Q: What does r2SCAN+rVV10 give for C24H32FeN8O4 (P-1)?
A: The average net Bader charge per N atom is -1.35 e, the average net Bader charge per H atom is 0.06 e, the average net Bader charge per Fe atom is 1.61 e, the average net Bader charge per C atom is 0.51 e and the average net Bader charge per O atom is -1.26 e.

Task: estimate the r²SCAN result for V₆MnNi (No. 200).
Answer: number of electrons in occupied 3d states per V atom 4.0, V 3d-band center vs. E_F (occupied states) -1.66 eV, number of electrons in occupied 3d states per Mn atom 5.8, Mn 3d-band center vs. E_F (occupied states) -2.20 eV, number of electrons in occupied 3d states per Ni atom 8.7 and Ni 3d-band center vs. E_F (occupied states) -2.62 eV

Task: estimate the HSE result for RaMnO2 (P3121).
Answer: maximum absolute site-projected moment within Mn spheres 3.85 Bohr magnetons

Task: estimate the r²SCAN result for BaZn₂F₆ (No. 162).
Answer: magnitude of the Zn quadrupole coupling constant 0.758 MHz, highest Zn NQR frequency 0.227 MHz, principal EFG component V_zz at the F site -4.81 ×10²¹ V/m² and quadrupole asymmetry parameter for fluorine 0.53

Q: What does r²SCAN give for Y₄Mg₃Ag (No. 123)?
A: The number of electrons in occupied 4d states per Y atom is 2.4, the Y 4d-band center vs. E_F (occupied states) is -1.24 eV, the number of electrons in occupied 4d states per Ag atom is 9.7 and the Ag 4d-band center vs. E_F (occupied states) is -5.17 eV.

Q: What does r²SCAN give for Zr₃RhPdAuZn₃ (No. 174) (remark: metallic, and in good metals electrons carry most of the heat)?
A: The bulk-to-shear modulus ratio is 2.80, the longitudinal sound velocity is 4.73 km/s, the sound velocity v_T (shear mode) is 2.33 km/s, the average elastic wave velocity v_m is 2.61 km/s, the Debye temperature is 300 K and the lower limit of lattice thermal conductivity is 0.78 W/m-K.

Task: estimate the r²SCAN result for NaAuO (No. 139).
Answer: electron density-of-states effective mass 0.94 m0, conduction band effective density of states N_c at 300 K 2.3e+19 cm^-3, energy separation to the next conduction band 1.33 eV, hole eff. mass 2.0 m0, m_h* (DOS) 1.9 m0 and valence band effective density of states N_v at 300 K 6.6e+19 cm^-3

Q: What does r2SCAN+rVV10 shifted to the HSE06 gap give for C₁₂H₉FOS₂ (No. 4)?
A: The direct absorption onset at α = 1 μm⁻¹ is 3.15 eV, the theoretical absorption onset relative to the band gap is 0.02 eV, the direct absorption onset at α = 10 μm⁻¹ is 3.20 eV, the α_direct at λ = 589 nm is 0.00 per μm and the theoretical maximum power conversion efficiency of a 0.5 μm thick solar cell from direct absorption is 2.4 %.

Q: What does r²SCAN give for ScNbO₄ (scandium niobate) (No. 15)?
A: The electron mass 12° off the c-axis is 1.2 m0, the electron effective mass at 12° from the normal to the bc plane is 1.6 m0 and the effective mass of electrons along the crystallographic b axis is 10 m0.

Q: What does r2SCAN+rVV10 give for Bi₄As₃Te (No. 6)?
A: The Drude plasma energy ħΩ_p is 4.41 eV, the RMS Fermi velocity is 7.55 ×10⁵ m/s, the ρλ is 21.2 ×10⁻¹⁶ Ω m², the smallest principal plasma frequency is 3.82 eV, the maximum plasma energy ħω_p is 5.39 eV and the figure of merit ρλ along the optimal transport axis is 15.3 ×10⁻¹⁶ Ω m².

Task: estimate the r²SCAN result for Na₄PaO₅ (No. 87).
Answer: DOS at E_F 0.51 per eV per atom

Task: estimate the r2SCAN+U result for perovskite potassium nickel trifluoride (No. 221).
Answer: mean K Bader volume 17.2 Å3, mean Ni Bader volume 8.5 Å3 and mean F Bader volume 13.0 Å3

Q: What does r2SCAN+rVV10 give for ordered BaTe₀.₅Se₀.₅ (No. 160)?
A: The number of electrons in occupied 4p states per Se atom is 5.5 and the Se 4p-band center vs. VBM (occupied states) is -1.11 eV.

Task: estimate the HSE result for AgRe₂O₈ (No. 2).
Answer: theoretical VBM–CBM gap 2.09 eV

Task: estimate the r²SCAN result for ZrTiAs (No. 62).
Answer: heat of formation -1.10 eV atom⁻¹

Q: What does r2SCAN+rVV10 give for La3CSb (P63/mmc)?
A: The average net Bader charge per La atom is 1.24 e, the average net Bader charge per C atom is -1.86 e and the average net Bader charge per Sb atom is -1.85 e.